PBE+D3(BJ) gives LuTl$_3$ (Pm$\bar{3}$m, No. 221) (remark: doubtful) a density of states within about 0.2 eV of the Fermi level of 0.499 states/eV per atom. DFT (r2SCAN) gives FeNbSe$_4$ (P$\bar{6}$m2, No. 187) (+1.2% isotropic strain within the (0001) plane) a density of states within about 0.2 eV of the Fermi level of 0.630 states/eV per atom, a spin polarisation near the Fermi level of 5.63 % and a largest spin moment on one atom of 2.578 μB. DFT (r2SCAN) predicts that FeNiB2 (Amm2) (-2% uniaxial strain along [010]) has a density of states within about 0.2 eV of the Fermi level of 0.268 states/eV per atom, a mean Fermi velocity of 4.650 10⁵ m/s, a spin polarisation near the Fermi level of 20.47 % and a largest spin moment on one atom of 1.399 μB. DFT (PBE) predicts that MgAl$_2$ (Fd$\bar{3}$m, No. 227) (+0.75% isotropic strain within the (001) plane) has a density of states within about 0.2 eV of the Fermi level of 0.350 states/eV per atom, an energy relative to the unstrained cell of 0.474 meV/atom and a mean in-plane stress, positive in tension of 0.635 GPa. PBE+D4 predicts that fluorite-type LaH$_2$ (Fm$\bar{3}$m, No. 225) (relaxed from the fluorite structure) has a density of states within about 0.2 eV of the Fermi level of 0.286 states/eV per atom and a mean Fermi velocity of 5.562 10⁵ m/s. DFT (PBEsol) predicts that Ru$_3$Rh$_2$ (C2/m, No. 12) ([001]–[010] shear strain: +6.75%) has a density of states within about 0.2 eV of the Fermi level of 1.022 states/eV per atom. DFT-LDA gives A15 Nb$_3$Ga a density of states within about 0.2 eV of the Fermi level of 1.565 states/eV per atom. DFT (PBE) gives PbSiGe6 (Amm2) (+1.6% uniaxial strain along [010]) (remark: doubtful: the k-mesh, or the interpolation on it, may be too coarse) a density of states within about 0.2 eV of the Fermi level of 0.097 states/eV per atom. DFT (r2SCAN) predicts that InBSCl4 (F-43m) has a density of states within about 0.2 eV of the Fermi level of 1.559 states/eV per atom. DFT (r2SCAN) gives Ru4GeP (P4mm) (remark: doubtful: the average over energy may be far from the value at the Fermi level itself, and can even change the other way) a density of states within about 0.2 eV of the Fermi level of 0.997 states/eV per atom. r2SCAN+rVV10 predicts that WVAs$_2$Cl$_2$ (P$\bar{6}$m2, No. 187) (at 4 gigapascals) has a density of states within about 0.2 eV of the Fermi level of 0.550 states/eV per atom. DFT (r2SCAN) predicts that CaCu5-type LaNi$_5$ (P6/mmm, No. 191) (at 8 gigapascals) has a density of states within about 0.2 eV of the Fermi level of 0.655 states/eV per atom, a spin polarisation near the Fermi level of -53.73 % and a largest spin moment on one atom of 0.404 μB. WC predicts that Ru3Ir (Pmm2) (-1.5% biaxial strain in the (010) plane) has a density of states within about 0.2 eV of the Fermi level of 0.813 states/eV per atom and a mean Fermi velocity of 5.848 10⁵ m/s. DFT (r2SCAN) predicts that Na$_2$ZnGe (Cmcm, No. 63) ([010]–[100] shear strain: +3.6%) (remark: doubtful) has a density of states within about 0.2 eV of the Fermi level of 0.063 states/eV per atom. DFT (PBE) predicts that Ba$_2$MnReSb$_4$ (I$\bar{4}$m2, No. 119) has a density of states within about 0.2 eV of the Fermi level of 0.564 states/eV per atom, a spin polarisation near the Fermi level of -2.66 % and a largest spin moment on one atom of 3.273 μB. r2SCAN+SOC predicts that Th3Si2 (P4/mbm) (-2% biaxial strain in the (100) plane) has a density of states within about 0.2 eV of the Fermi level of 0.723 states/eV per atom. DFT (PBEsol) predicts that Fe$_3$NiB$_2$ (Fmm2, No. 42) (-2% isotropic strain within the (001) plane) has a density of states within about 0.2 eV of the Fermi level of 0.819 states/eV per atom, a spin polarisation near the Fermi level of -5.75 % and a largest spin moment on one atom of 1.677 μB. TPSS predicts that TiNbO$_4$ (I$\bar{4}$m2, No. 119) (uniaxially strained by +1.6% along [110]) has a density of states within about 0.2 eV of the Fermi level of 0.516 states/eV per atom, a spin polarisation near the Fermi level of 72.86 % and a largest spin moment on one atom of 0.471 μB. vdW-DF-cx predicts that TiHf$_2$NbSi$_4$ (Pmmm, No. 47) has a density of states within about 0.2 eV of the Fermi level of 0.515 states/eV per atom. DFT (PBE) gives an atomically thin sheet of MnGaAlS$_4$ (uniaxial ΔL/L$_0$ = +4.5% along the in-plane direction orthogonal to a shortest lattice vector) a density of states within about 0.2 eV of the Fermi level of 0.239 states/eV per atom, a spin polarisation near the Fermi level of 20.12 %, a largest spin moment on one atom of 3.916 μB, an energy relative to the unstrained cell of 7.516 meV/atom and a uniaxial stress, positive in tension of 3.220 N/m. DFT (PBE) predicts that MoGe (P213) (on the lattice of RuGe) has a density of states within about 0.2 eV of the Fermi level of 0.663 states/eV per atom. DFT-LDA predicts that an atomically thin sheet of MoSeTe (remark: doubtful) has a density of states within about 0.2 eV of the Fermi level of 0.228 states/eV per atom. DFT-LDA gives WC-type NbN (P$\bar{6}$m2, No. 187) (uniaxially strained by +0.5% along [0001]) a density of states within about 0.2 eV of the Fermi level of 0.119 states/eV per atom, an energy relative to the unstrained cell of 0.636 meV/atom and a uniaxial stress, positive in tension of 3.873 GPa. DFT-LDA predicts that Tl$_2$NiPbTe$_4$ (I$\bar{4}$2m, No. 121) has a density of states within about 0.2 eV of the Fermi level of 0.687 states/eV per atom. DFT (PBEsol) predicts that MoPtSi (F$\bar{4}$3m, No. 216) (using the MoNiSi cell parameters) has a density of states within about 0.2 eV of the Fermi level of 0.888 states/eV per atom and a mean Fermi velocity of 3.183 10⁵ m/s. WC predicts that SrPdGa$_3$ (Cmcm, No. 63) has a density of states within about 0.2 eV of the Fermi level of 0.309 states/eV per atom. DFT (PBE) predicts that TiReSe4 (P-6m2) has a density of states within about 0.2 eV of the Fermi level of 0.703 states/eV per atom, a spin polarisation near the Fermi level of 11.76 % and a largest spin moment on one atom of 0.178 μB. WC gives Sc$_2$V$_2$GeSi (P4mm, No. 99) (uniaxially strained by +2% along [100]) a density of states within about 0.2 eV of the Fermi level of 0.948 states/eV per atom, a spin polarisation near the Fermi level of 1.82 % and a largest spin moment on one atom of 0.158 μB. DFT (PBEsol) gives antiperovskite Ti$_3$InC (Pm$\bar{3}$m, No. 221) a density of states within about 0.2 eV of the Fermi level of 0.675 states/eV per atom, a Drude plasma energy (mean over directions) of 2.828 eV and a resistivity times mean free path, ρλ (mean over directions) of 16.09 10⁻¹⁶ Ω m². DFT-LDA predicts that HfTi$_2$C$_3$ (P$\bar{3}$m1, No. 164) has a density of states within about 0.2 eV of the Fermi level of 0.152 states/eV per atom. DFT (PBE) predicts that ZrAl (P4/mmm) has a density of states within about 0.2 eV of the Fermi level of 0.756 states/eV per atom and a mean Fermi velocity of 4.848 10⁵ m/s. DFT (PBE) predicts that RuCoNiSi6 (P3m1) has a density of states within about 0.2 eV of the Fermi level of 0.359 states/eV per atom.